LDA run on Ca4BiSbO (Cmcm) (remark: doubtful: it includes the strain energy of another functional's geometry) finished: energy relative to the composition-weighted average of Ca4Sb2O and Ca4Bi2O in their I4/mmm forms = 1.029 meV/atom